DFT results

* Pd₂AuIn [P4₂/mmc]: GGA-PBEsol volume 16.4 Å³ per atom
* CS2 [Pna21], at 1.5 GPa: r2SCAN+D3(BJ) volume 22.7 Å³ per atom